Simulation summary

formula & space group & case & method & volume [Å³/atom] \\
\hline
C2Ge5Sn & Cmm2, orthorhombic & at 8 gigapascals & DFT-LDA & 16.0 \\
Al2Au2MgNiZr3 & Amm2, orthorhombic & - & HSE06 hybrid DFT & 18.1 \\
GdY3Ir6Ga2 intermetallic & R3m, rhombohedral & - & HSE06 hybrid DFT & 17.8 \\
SiTe (silicon monotelluride) & P63/mmc, hexagonal & - & rev-vdW-DF2 & 25.1 \\